formula	symmetry	functional	remark	formation energy [eV per atom]
CdHg₄Se₃Te₂	#8	r²SCAN	-	-0.3
Nb₄B₂SnSb	#187	r²SCAN	-	-0.5
Hf₂CuSn	#123	r²SCAN	-	-0.2
RbSi (rubidium silicide)	#156	vdW-DF-cx	-	0.0
Cs₃Bi₃Te₂SSe₃	#8	r²SCAN	-	-0.8
LaCN₂F	#63	GGA-PBEsol	-	-1.7
Nb3W5	Im-3m	HSE	doubtful: it includes the strain energy of another functional's geometry	-0.1
cubic Rb₂KGaF₆	-	HSE	-	-2.9
MgTa₂O₆ (magnesium tantalate)	#12	DFT-LDA	doubtful: it includes the strain energy of another functional's geometry	-3.1
Fe₂AlGe	#123	PET-OMat-S (machine-learned potential)	-	-0.2
V₂MoCo₉	#164	r²SCAN	-	0.1
BeZnGeSiAs₄	#82	WC	doubtful: it includes the strain energy of another functional's geometry	-0.2